With GGA-PBEsol, we obtain for PdNiSn (P21/m) a lowest ω_opt(Γ) (< 0 if imaginary) of 77.67 cm^-1. Calculations on Cr2Co (I4/mmm, #139) with MEAM (force field) (remark: doubtful: it relaxed to a cell whose proportions differ from the given one's by over 8%) yield a lowest ω_opt(Γ) (< 0 if imaginary) of 113.8 cm^-1. With GGA-PBEsol, we obtain for hR24-WB3 (R-3m) a lowest ω_opt(Γ) (< 0 if imaginary) of 190.5 cm^-1. Calculations on Cd4ZnSeTe4 (I-4m2, #119) with PET-MAD-S 1.6+D3(BJ) (machine-learned potential) yield a lowest ω_opt(Γ) (< 0 if imaginary) of 29.22 cm^-1. With SevenNet-0 (machine-learned potential), we obtain for ZrAuIn (P6_3/mmc, #194) a lowest ω_opt(Γ) (< 0 if imaginary) of 26.32 cm^-1. Experimentally, Al2CO (hexagonal, P63mc) has a refractive index of 2.11 (at 589 nm, in the basal plane). Calculations on Al2CO (I-42d, #122) with GAM yield a lowest ω_opt(Γ) (< 0 if imaginary) of 254.7 cm^-1, a mean clamped-ion dielectric constant of 5.259, a static refractive index n(0) averaged over directions of 2.293 and a birefringence (ne − no) of -0.029. Calculations on Y2ScIn3Se6 (C2/m) with PET-OMat-S (machine-learned potential) yield a lowest ω_opt(Γ) (< 0 if imaginary) of 12.50 cm^-1. Calculations on La3CoGa3Sn2 (P-62m, #189) with GGA-PBEsol yield a lowest ω_opt(Γ) (< 0 if imaginary) of 74.19 cm^-1. With PET-OMat-S (machine-learned potential), we obtain for NbRu2NiAl2 (Amm2, #38) a lowest ω_opt(Γ) (< 0 if imaginary) of 122.3 cm^-1. Calculations on Rh3Pt7 (C2/m, #12) with PET-MAD-S 1.6 (machine-learned potential) yield a lowest ω_opt(Γ) (< 0 if imaginary) of 67.20 cm^-1. Calculations on TaNb2Mo2Si10 (Fmmm, #69) with GGA-PBEsol yield a lowest ω_opt(Γ) (< 0 if imaginary) of 94.93 cm^-1. With MACE-MPA-0 (machine-learned potential), we obtain for Sc5ZrIn4 (P4/mmm, #123) (remark: doubtful: it relaxed to a cell whose proportions differ from the given one's by over 8%) a lowest ω_opt(Γ) (< 0 if imaginary) of 45.84 cm^-1. Calculations on LaCu2InGe (P4/nmm, #129) with PET-OMAD-S (machine-learned potential) yield a lowest ω_opt(Γ) (< 0 if imaginary) of 38.14 cm^-1. Calculations on Ti5Co4Al (P4/mmm) with MACE-MPA-0 (machine-learned potential) yield a lowest ω_opt(Γ) (< 0 if imaginary) of 58.68 cm^-1. Calculations on CrMnIrSi (F-43m, #216) with SevenNet-0 (machine-learned potential) yield a lowest ω_opt(Γ) (< 0 if imaginary) of 116.9 cm^-1. Calculations on Ba2YO3F (P4/nmm, #129) with SevenNet-0 (machine-learned potential) yield a lowest ω_opt(Γ) (< 0 if imaginary) of -36.51 cm^-1. With MACE-MPA-0 (machine-learned potential), we obtain for HgZn4STe4 (Imm2) a lowest ω_opt(Γ) (< 0 if imaginary) of 22.51 cm^-1. Calculations on Ca2YGa6 (P6/mmm) with GGA-PBEsol yield a lowest ω_opt(Γ) (< 0 if imaginary) of 39.30 cm^-1. With GGA-PBEsol, we obtain for MgRh2Bi4 (R-3m, #166) a lowest ω_opt(Γ) (< 0 if imaginary) of 48.99 cm^-1. With PET-OMAD-S (machine-learned potential), we obtain for CaIn2Ir4Ge4 (I-42m) a lowest ω_opt(Γ) (< 0 if imaginary) of 51.00 cm^-1. Calculations on CaIrGaAl (R3m, #160) with MACE-MPA-0 (machine-learned potential) yield a lowest ω_opt(Γ) (< 0 if imaginary) of 104.2 cm^-1. Calculations on Sr2Ni3 (Immm, #71) with PET-OMat-S (machine-learned potential) yield a lowest ω_opt(Γ) (< 0 if imaginary) of 90.97 cm^-1. Calculations on Zr2TiN2 (C2/m, #12) with GGA-PBEsol yield a lowest ω_opt(Γ) (< 0 if imaginary) of 171.3 cm^-1. With GGA-PBEsol, we obtain for Au6Cu5In (P2/m, #10) a lowest ω_opt(Γ) (< 0 if imaginary) of 34.93 cm^-1.